transition-state theory on HSE06-D3(BJ)//r2SCAN+rVV10 with a ωB97M-V cluster correction gives the etch step (*Ge)SiI3 + H2O(g) → *GeH + SiI3(OH)(g) (H2O breaking the last Si-Ge back bond) on Ge(111), with one H on each top Ge atom (1.25 nm² cell) (remark: r2SCAN+rVV10 missed its lab check on barriers) a log10 reaction rate (s⁻¹ per free site, from gas, 1 Torr, 25 °C) of -26.3, a log10 reaction rate (s⁻¹ per free site, from gas, 1 Torr, 250 °C) of -14.1, a log10 reaction rate (s⁻¹ per free site, from gas, 1 Torr, 600 °C) of -7.5, a log10 of the rate constant in s⁻¹ for passage from the adsorbed state through the TS at 25 °C of -20.7 and a log10 of the rate constant in s⁻¹ for passage from the adsorbed state through the TS at 250 °C of -7.4.
transition-state theory on RPBE//r2SCAN+rVV10 gives the etch step (*Si)2(*SiH)Si(NH2) + HBr(g) → (*Si)2SiBr(NH2) + *SiH2 (HBr breaking the Si-Si dimer bond) on (2×1)-reconstructed Si(100) surface with one NH$_{2}$/H pair on every dimer and all NH$_{2}$ on the same side of the row (1.18 nm² cell) (remark: r2SCAN+rVV10 missed its lab check on barriers; a higher saddle may lie on the way) a log10 reaction rate (s⁻¹ per free site, from gas, 1 Torr, 250 °C) of -6.0 and a log10 reaction rate (s⁻¹ per free site, from gas, 1 Torr, 600 °C) of -2.3.
transition-state theory on RPBE//r2SCAN+rVV10 predicts that the reaction SiH4(g) → SiH3* + H* (dissociative adsorption) at the two atoms of one dimer (bare Ge and bare Ge) on silicon (001) with a three-layer germanium overlayer and a clean (2×1) surface (2.36 nm² cell) (remark: r2SCAN+rVV10 missed its lab check on barriers) has a base-10 logarithm of the per-site rate (s⁻¹, per free site) of barrier crossing from the gas at 1 Torr and 400 °C of -3.5, a base-10 logarithm of the per-site rate (s⁻¹, per free site) of barrier crossing from the gas at 1 Torr and 600 °C of -1.8, a base-10 logarithm of the per-site rate (s⁻¹, per free site) of barrier crossing from the gas at 1 Torr and 800 °C of -0.7 and a base-10 logarithm of the per-site rate (s⁻¹, per free site) of barrier crossing from the gas at 1 Torr and 1000 °C of 0.0.
transition-state theory on HSE06-D3(BJ)//r2SCAN+rVV10 gives the etch step (*C)3CH + H2O(g) → (*C)2CH(OH) + *CH (H2O breaking the C-C back bond) on H-terminated diamond(111), one H per top-layer C atom (0.88 nm² cell) (remark: r2SCAN+rVV10 missed its lab check on barriers) a log10 reaction rate (s⁻¹ per free site, from gas, 1 Torr, 25 °C) of -108.0, a log10 reaction rate (s⁻¹ per free site, from gas, 1 Torr, 250 °C) of -60.3, a log10 reaction rate (s⁻¹ per free site, from gas, 1 Torr, 600 °C) of -34.9 and a log10 of the rate constant in s⁻¹ for passage from the adsorbed state through the TS at 25 °C of -102.4.
transition-state theory on r2SCAN+rVV10 gives the ligand transfer F* + GeCl4 → Cl* + GeFCl3, which hands Cl to the added Al atom (originally bonded to 5 F) on AlF$_{3}$/α-AlF$_{3}$(01$\bar{1}$2) with one AlF$_{3}$ unit added (1.92 nm² cell) (remark: this method missed its lab check on barriers; a higher saddle may lie on the way; a lower path may exist; the barrier may be largely the molecule's release from another site; the products lie above the transition state) a log10 of the rate per empty site in s⁻¹ for gas-phase reactant at 1 Torr crossing the barrier at 150 °C of -6.9, a log10 of the rate per empty site in s⁻¹ for gas-phase reactant at 1 Torr crossing the barrier at 250 °C of -5.2, a log10 of the rate per empty site in s⁻¹ for gas-phase reactant at 1 Torr crossing the barrier at 350 °C of -4.0, a lg(k/s⁻¹) at 150 °C, reactant already adsorbed of -3.1, a lg(k/s⁻¹) at 250 °C, reactant already adsorbed of 0.1 and a lg(k/s⁻¹) at 350 °C, reactant already adsorbed of 2.2.
transition-state theory on RPBE//r2SCAN+rVV10 gives the reaction O-Si(NCO)3* + H2O → O-Si(NCO)2(OH)* + HNCO (co-reactant's ligand exchange; following O-H* + Si(NCO)4 → O-Si(NCO)3* + HNCO; the grafted Si is bonded to one O of the surface) on OH-terminated α-cristobalite SiO$_{2}$(101) with 4.9 OH nm⁻² as single silanols (1.63 nm² cell) (remark: r2SCAN+rVV10 missed its lab check on barriers) a log10 reaction rate (s⁻¹ per free site, from the gas, 1 Torr, 100 °C) of -11.2, a log10 reaction rate (s⁻¹ per free site, from the gas, 1 Torr, 200 °C) of -8.8, a log10 reaction rate (s⁻¹ per free site, from the gas, 1 Torr, 300 °C) of -7.2, a log10 reaction rate (s⁻¹ per free site, from the gas, 1 Torr, 400 °C) of -6.1, a lg(k/s⁻¹) for passage over the barrier from the adsorbed state at 100 °C of -4.7 and a lg(k/s⁻¹) for passage over the barrier from the adsorbed state at 200 °C of -1.4.
transition-state theory on HSE06-D3(BJ)//r2SCAN+rVV10 predicts that the reaction O-H* + ZnMe2 → O-ZnMe* + CH4 (first ligand exchange) on hydroxylated α-Al$_{2}$O$_{3}$(0001), with 15.3 bridging OH per nm² (1.37 nm² cell) (remark: r2SCAN+rVV10 missed its lab check on barriers) has a log10 reaction rate (s⁻¹ per free site, from the gas, 1 Torr, 100 °C) of 1.9, a log10 reaction rate (s⁻¹ per free site, from the gas, 1 Torr, 200 °C) of 1.8, a log10 reaction rate (s⁻¹ per free site, from the gas, 1 Torr, 300 °C) of 1.8, a log10 reaction rate (s⁻¹ per free site, from the gas, 1 Torr, 400 °C) of 1.8, a lg(k/s⁻¹) for passage over the barrier from the adsorbed state at 100 °C of 3.4 and a lg(k/s⁻¹) for passage over the barrier from the adsorbed state at 200 °C of 5.4.
transition-state theory on HSE06-D3(BJ)//r2SCAN+rVV10 gives the etch step (*NH)(*O)SiF2 + HF(g) → (*NH)SiF3 + *OH (HF breaking the Si-O back bond; once the site has reacted with 1 HF) on a-Si$_{2}$N$_{2}$O (1.7 NH$_{2}$ nm⁻², 3.4 OH nm⁻², 3.4 NH nm⁻²) (at the Si that starts bonded to F at 1.58, F at 1.60, O at 1.62 and N at 1.68 Å, whose 1.62 Å bond breaks, 1.18 nm² cell) (remark: r2SCAN+rVV10 missed its lab check on barriers; a higher saddle may lie on the way; its edge-sharing tetrahedra may be unusually reactive; one patch of a glass that a learned potential made; one site of one small amorphous model; the surface is metastable, as it has a lower form) a log10 reaction rate (s⁻¹ per free site, from gas, 1 Torr, 250 °C) of -8.0, a log10 reaction rate (s⁻¹ per free site, from gas, 1 Torr, 600 °C) of -4.0, a log10 of the rate constant in s⁻¹ for passage from the adsorbed state through the TS at 25 °C of -20.8, a log10 of the rate constant in s⁻¹ for passage from the adsorbed state through the TS at 250 °C of -6.6 and a log10 of the rate constant in s⁻¹ for passage from the adsorbed state through the TS at 600 °C of 1.0.